r2SCAN meta-GGA predicts that ZnTiNb2O8 (Cm, #8) has a bulk modulus of 182 GPa.
r2SCAN meta-GGA gives RbCuO2 (Cmcm) a bulk modulus of 38 GPa.
r²SCAN+U predicts that Er2NpO6 (P42/mnm, #136) has a bulk modulus of 163 GPa.
r2SCAN meta-GGA gives Bi7CuV8O32 (P1, #1) a bulk modulus of 68 GPa.
r2SCAN meta-GGA predicts that Zr3TaC4 (Pm-3m, #221) has a bulk modulus of 257 GPa.
r2SCAN meta-GGA gives NiPdSi2 (P21/m) a bulk modulus of 172 GPa.
r²SCAN+rVV10 predicts that Th2ZnGa3 (Fmmm, #69) has a bulk modulus of 102 GPa.
r2SCAN meta-GGA gives BaSr2Al5 (P63/mmc, #194) a bulk modulus of 41 GPa.